Compound; Space group; Method; Remark; Alloy formation enthalpy from the R-3m parent compounds GaSb and GaAs [meV atom⁻¹]
Ga2SbAs; Cm; MS-B86bl; doubtful: it includes the strain energy of another functional's geometry; 10.97